compound & space group & system & theory & remark & result \\
\hline
Rh(111) at a terrace loading of 1.0 Cl/nm² & - & etch step *RhCl2 + *Cl → RhCl3(g) (the Rh is an adatom, and takes Cl from the terrace), 0.99 nm² cell & RPBE//r²SCAN+rVV10 & not checked against measurements; its electronic state is in doubt; r2SCAN+rVV10's magnetism here may be an artefact & reaction energy (to the adsorbed products, before desorption) 0.36 eV; reaction energy (to the adsorbed product in its lowest form found) 0.29 eV \\
CH$_3$NC(CH$_3$)(O)NCH$_3$* dissociation into CH$_3$NC(CH$_3$)O* and CH$_3$N* on Ru(10$\bar{1}$1) & - & - & harmonic transition-state theory on rev-vdW-DF2 & this method missed its lab check on barriers & log10 of the forward rate constant in s⁻¹ (200 °C) 8.7; log10 of the forward rate constant in s⁻¹ (300 °C) 9.6; log10 of the forward rate constant in s⁻¹ (400 °C) 10.2; log10 of the backward rate constant in s⁻¹ (300 °C, per site at unit coverages) -4.1 \\
vapor-phase oxidative addition (OA) step MoCl$_4$ + SiH$_4$ → MoH(SiH$_3$)Cl$_4$ & - & - & transition-state theory with Eckart tunneling on ωB97M-V//ωB97X-D3(BJ) & this method missed its lab check on rates; part of the path wasn't followed, so the barrier may be higher; needs a change of spin, so may be far slower; may be far slower at low pressure; a path in another spin may be far faster & log10 of the reaction probability per collision (100 °C, singlet path, high-pressure limit) -24.1; log10 of the reaction probability per collision (200 °C, singlet path, high-pressure limit) -19.9; log10 of the reaction probability per collision (300 °C, singlet path, high-pressure limit) -17.1; log10 of the reaction probability per collision (400 °C, singlet path, high-pressure limit) -15.2 \\
the second intermediate in the aqueous cleavage of the Si-N bond of Si(SiH3)(NH2)2-NHSiH3 (a cluster model of silicon-rich nitride) by water (helped by H3PO4) & - & 3 further explicit waters, etchant at 1 mol/L, associative path; at this point: adduct & ωB97M-V/SMD//B3LYP-D4 & - & Si-N Wiberg bond order (bond to the leaving group) 0.79; intrinsic atomic orbital charge on the central Si 1.39 e; intrinsic atomic orbital charge on the leaving N -1.19 e; Si-O Wiberg bond order (new bond) 0.75 \\
adsorbed Ti(HCl)(NH)Cl$_3$ on N/Ti-terminated TiN(100) & - & - & optB88-vdW//rev-vdW-DF2 & the same calculation in rev-vdW-DF2 missed its lab check & formation energy (against Ti(s), HCl(g), NH3(g) and H2(g)) -8.18 eV \\
quartz (silica) & No. 154 & Cr at the Si position, charge 0, spin 1, about C2 symmetry, nucleus: O with 1 Si at 1.62 Å and 1 Cr at 1.74 Å, 1.74 Å from the atom with the most spin, mean of 2 alike, the lower in isotropic coupling's size of 2 such & HSE06 & - & isotropic ¹⁷O hyperfine coupling a 1.55 MHz; axial ¹⁷O hyperfine coupling b (A∥ = a + 2b) 3.44 MHz; quadrupole coupling eQVzz/h of ¹⁷O -4.53 MHz; field-gradient asymmetry η 0.33; net spin on the atom (in its Voronoi cell) 0.045 electrons; net p spin on the atom (in its PAW sphere) 0.024 electrons \\
the reaction cyclo[C(CH2CH3)(SiH2)CHCHCHCH]* → (EtCp)* + SiH2* on Ni/Si-terminated NiSi(010) (axes b < a < c) & - & - & optB88-vdW//rev-vdW-DF2 & not checked against measurements & reaction energy (each species adsorbed separately) -0.43 eV \\
gaseous Nb(iPr)F4 & - & - & PBE0-D3(BJ) & - & dipole moment 2.42 D; HOMO energy -8.11 eV; calculated HOMO-LUMO gap 5.40 eV; zero-point energy 267.3 kJ/mol; standard entropy at 298 K 438 J/(mol K); harmonic wavenumber of the strongest infrared band 678 cm-1 \\
loss of CO from Pt(C$_2$H$_4$)(CO)$_2$ to give Pt(C$_2$H$_4$)(CO) in the gas phase & - & - & PBE0-D3(BJ)//ωB97X-D3(BJ) & not checked against measurements & bond dissociation energy at 0 K 1.53 eV \\
gaseous TiCl2(NMe2)⁻ & - & triplet, anion of: dichloro(dimethylamido)titanium & ωB97X-D3(BJ) & - & zero-point energy 2.247 eV \\
GaN (space group P6_3mc) doped with 9.2×10²⁰ cm⁻³ of Cd replacing 2.08% of the Ga atoms & - & periodic array of neutral dopants, at the undoped r2SCAN lattice, no spin-orbit coupling & r2SCAN & not checked against measurements & shift of the valence band edge on doping (aligned at the host's cores) 0.114 eV; spectral weight kept by the valence band edge 74 %; share of the valence band edge on Cd 4.3 %; spin splitting of the valence band edge (minority minus majority) 0.070 eV; shift of the conduction band edge on doping (aligned at the host's cores) 0.033 eV; spectral weight kept by the conduction band edge 99 % \\
lutetium and tantalum co-doped ZrO$_2$, monoclinic P21/c polymorph, 6.25% and 6.25% of cation sites respectively & - & stress-free, one quasi-random Zr28Lu2Ta2O64 cell & r²SCAN+rVV10 & - & mean static permittivity (at fixed strain) 20.0; lowest principal static permittivity (at fixed strain) 16.2; middle principal static permittivity (at fixed strain) 21.1; highest principal static permittivity (at fixed strain) 22.7 \\
the gas-phase ion-pair formation e⁻ + WClBr4 → WClBr3⁺ + Br⁻ + e⁻ & - & - & PBE0-D3(BJ)//ωB97X-D3(BJ) & not checked against measurements & thermochemical threshold energy at 0 K 6.70 eV \\
amorphous mixed oxide of indium, gallium and zinc in the atomic proportions 3:1:1 & - & O vacancy (charge +1; the missing O was bonded to 3 In; nearest metals In at 2.0 Å, In at 2.1 Å, In at 2.3 Å, In at 3.3 Å and Ga at 3.6 Å) & HSE06 & not checked against measurements; a learned potential made the glass; it may ionize in a larger cell & energy relative to the mean of the two neighbouring charge states (positive if this form is never stable) 0.53 eV \\
SiCl2 adsorbed on Si(100)-(2×1), with one OH and one H on each dimer, and every OH on the same side of the row & - & coverage 0.85 per nm², intact & ωB97M-V//r²SCAN+rVV10 & not checked against measurements; at best metastable, as a reacted form is lower in r2SCAN+rVV10 & adsorption energy (negative if bound) -1.27 eV \\
the gas-phase dissociative ionization e⁻ + InCl2(NiPr2) → InCl2 + NiPr2⁺ (rearranged) + 2 e⁻ & - & - & r²SCAN-D4//ωB97X-D3(BJ) & not checked against measurements & thermochemical threshold energy at 0 K 7.40 eV \\
gaseous ZnClBr⁺ & - & doublet, cation of: bromochlorozinc & ωB97X-D3(BJ) & - & Zn-Cl distance 2.043 Å; Zn-Br distance 2.388 Å; Br-Zn-Cl angle 180 degrees \\
beta-gallium oxide & No. 12 & H interstitial defect & DD-RSH-CAM & - & distance from the H atom to its nearest neighbour, O (charge +1) 1.07 Å; distance from the H atom to its nearest neighbour, Ga (charge -1) 1.69 Å \\
C & Fd-3m & Nb on C's site, in the growth that favours it most, with chemical potentials relative to the elements of -1.38 eV for Nb and 0.12 eV for C & r²SCAN with HSE06 band edges & not converged with the cell's size; not checked against measurements & formation energy with Fermi level at valence band top (charge +1) 12.38 eV; formation energy with Fermi level at valence band top (charge 0) 14.92 eV; formation energy with Fermi level at valence band top (charge -1) 18.58 eV; formation energy with Fermi level at valence band top (charge -2) 24.84 eV; formation energy with Fermi level in mid gap 14.92 eV \\
gas-phase reaction SbMe2F → SbMe2 + F & - & - & CCSD(T)//PBE0-D3(BJ) & - & bond dissociation enthalpy at 298 K 451.7 kJ/mol \\
pristine (100) facet of Cu & - & ordered monolayer of the alkyne C10H18 (R-C≡CH → RCC* + ½ H2, R = octyl) & rev-vdW-DF2 & this kind of calculation missed its lab check & packing density with the lowest energy per molecule (out of 3.94, 4.51 and 5.26) 3.94 molecules/nm² \\
H interstitial near where pseudomorphic Al$_{0.25}$Ga$_{0.75}$N meets the (0001) face of GaN & - & 5.0 Å into the Al0.25Ga0.75N from interface 1, the Ga face, (0001), of GaN against Al0.25Ga0.75N, bonded to 1 N at charge +1, bonded to 1 Al + 2 Ga at charge -1 & HSE06 & one site in one model; shallow levels aren't counted & stable charge with the Fermi level at the VBM of GaN 1 e; stable charge with the Fermi level at the CBM of GaN -1 e \\
perovskite SrTiO3 with 4 Y for Sr and 4 Al for Ti in 8 formula units & - & one quasi-random cell, stress-free, space group P1, pseudocubic axes a ≤ b ≤ c & r²SCAN+rVV10 & not checked against measurements; omits the quantum motion that keeps real SrTiO3 non-polar; includes local shifts around the defects & mean polar displacement of Ti along a 0.005 Å; mean polar displacement of Ti along b 0.009 Å; mean polar displacement of Ti along c 0.017 Å \\
vertical stack of monolayer MoSe$_2$ (top) and polar monolayer CuBiP$_2$Se$_6$ (bottom) & - & 2×2 on 1×1 cells, the polar layer strained to fit, the polar layer's dipole towards MoSe2, which lies on its side with the Cu & HSE06 on r²SCAN+rVV10 geometries & not checked against measurements & valence band maximum relative to the vacuum above (at K in the supercell's folded zone) -5.732 eV; share of the valence band maximum on layer 1 from the bottom 0.00 %; share of the valence band maximum on layer 2 from the bottom 100 %; conduction band minimum relative to the vacuum above (at Γ in the supercell's folded zone) -3.807 eV; share of the conduction band minimum on layer 1 from the bottom 97 %; share of the conduction band minimum on layer 2 from the bottom 3 % \\